Computed values

cubic BeCd₃Se₄ (space group P4̄3m) was studied in LAK, where its atomic volume equals 26.7 Å3/atom.
Within PBEsol, Rb2CaThO4 (space group P2/m) (+3.6% biaxial strain in the (010) plane) (remark: without LO-TO splitting) is found to have a highest Γ-point phonon frequency of 502 1/cm.